Computed values

La3FeO6 (space group R3), Bi_La (site 1 of 3), 1-in-12 replacement by RPBE -> total spin magnetic moment of the cell 20 μB, maximum local spin moment 3.982 μB
MoWS2Te2 (space group P3m1), neutral v_Te (next to 3 Mo), supercell size: 24 atoms by PBE+D3(BJ) (remark: doubtful) -> total spin magnetic moment of the cell 0.125 μB, maximum local spin moment 0.040 μB
B2 potassium bromide, neutral H_i, supercell size: 32 atoms by DFT (r2SCAN) -> total spin magnetic moment of the cell 1 μB, maximum local spin moment 0.312 μB
Cd2Zn2S3Se (space group P3m1), neutral v_Cd (site 1 of 2), supercell size: 32 atoms by vdW-DF-C09 (remark: doubtful: the moment doesn't fit the electron count, so bands are partly filled on this k-mesh) -> total spin magnetic moment of the cell 1.274 μB, maximum local spin moment 0.293 μB
CuZn2InSe4 (space group I-42m), Ni substituting for Cu, 1 in 4 by DFT (PBE) -> total spin magnetic moment of the cell 1.075 μB, maximum local spin moment 0.811 μB
ordered Cd0.5Zn0.5Se (space group Pmc2_1), neutral v_Cd, supercell size: 32 atoms by revPBE (remark: doubtful: the moment doesn't fit the electron count, so bands are partly filled on this k-mesh) -> total spin magnetic moment of the cell 1.246 μB, maximum local spin moment 0.110 μB
L12 NiPt3 (space group Pm-3m), Mn substituting for Ni, 1 in 8 by DFT (r2SCAN) (remark: doubtful) -> total spin magnetic moment of the cell 15.03 μB
Ta3VO10 (space group Pm), N_O (site 2 of 10), 10% N-doped by DFT (PBE) -> total spin magnetic moment of the cell 1 μB, maximum local spin moment 0.569 μB